First-principles data

* Rh3Mg7 in C2/m: r²SCAN states at the Fermi level 0.46 per eV per atom
* Mg9CaSr2 in R-3m: r²SCAN states at the Fermi level 0.66 per eV per atom